Computed values

At the r2SCAN+D3(BJ) level, TaW3S5Se3 [Cm] shows a formation energy from the elements of -0.91 eV/atom. At the revTPSS level, PbZr2 [I4/mcm, #140] (remark: doubtful: it includes the strain energy of another functional's geometry) shows a formation energy from the elements of -0.21 eV/atom. According to PBEsol, ordered Sr0.5Ca0.5As2 [C2/m, #12] has a formation energy from the elements of -0.64 eV/atom. According to PBEsol, N2SSr2 [C2/c, #15] has a formation energy from the elements of -1.20 eV/atom. According to rVV10, C3H3FN2O3 [P2_1/m, #11] has a formation energy from the elements of -0.27 eV/atom. At the r2SCAN level, BaGe2Y [Cmcm, #63] shows a formation energy from the elements of -0.78 eV/atom. According to PBEsol, IrSe2Zr6 [P-62m, #189] has a formation energy from the elements of -0.88 eV/atom. According to SOGGA, Mo3Nb5 [P4/mmm, #123] has a formation energy from the elements of -0.11 eV/atom. According to r2SCAN+D3(BJ), Ga3Cu3SeS5 [P31m] (remark: doubtful: it includes the strain energy of another functional's geometry) has a formation energy from the elements of -0.54 eV/atom. At the HSE06 level, Mo3Nb2Ta [I4/mmm, #139] shows a formation energy from the elements of -0.16 eV/atom. According to PET-OMAD-S (machine-learned potential), Sn4ZnTe5 [I4] has a formation energy from the elements of -0.26 eV/atom. According to PBEsol, O6Ti2Zr [P-3m1, #164] has a formation energy from the elements of -3.10 eV/atom. According to HSE06, ordered Zn0.375Hg0.625S [Pm, #6] has a formation energy from the elements of -0.47 eV/atom. According to SevenNet-0 (machine-learned potential), BiCuSr [P4/nmm, #129] has a formation energy from the elements of -0.47 eV/atom. At the PET-OMat-S+D3(BJ) (machine-learned potential) level, AgAuIn2S4 [P222_1, #17] shows a formation energy from the elements of -0.41 eV/atom. According to vdW-DF2, Ga4BP4Sb [R3m] (remark: doubtful: it includes the strain energy of another functional's geometry) has a formation energy from the elements of -0.04 eV/atom. According to PET-OMAD-S (machine-learned potential), GaGeTe3 [P-31m, #162] (remark: doubtful: it includes the strain energy of another functional's geometry) has a formation energy from the elements of -0.09 eV/atom. According to PET-OMat-S (machine-learned potential), V2Au [C2/m] has a formation energy from the elements of -0.04 eV/atom. At the vdW-DF2 level, Al2Ga2N7Sc3 [R3m, #160] (remark: doubtful: it includes the strain energy of another functional's geometry) shows a formation energy from the elements of -1.08 eV/atom. At the BLYP level, FePt2Ni [I4/mmm] shows a formation energy from the elements of -0.23 eV/atom. At the PET-OMat-S (machine-learned potential) level, Ge4HfRu6 [P-6m2, #187] shows a formation energy from the elements of -0.22 eV/atom. At the r2SCAN level, NbMoNi2Co4 [Cmmm] (remark: doubtful: it includes the strain energy of another functional's geometry) shows a formation energy from the elements of 0.02 eV/atom. At the mBEEF level, Cl6CuNiRb2 [P-3m1, #164] (remark: doubtful: it includes the strain energy of another functional's geometry) shows a formation energy from the elements of -1.43 eV/atom. According to r2SCAN, ReTe2 [P-6m2] (remark: doubtful: it includes the strain energy of another functional's geometry) has a formation energy from the elements of 0.14 eV/atom.